Computed values

formula & space group & functional & density [g/cm³] & energy above competing phases [meV/atom] & cohesive energy [eV/atom] \\
\hline
NaVWO6 & Cm & r²SCAN & 5.08 & 14 & 5.82 \\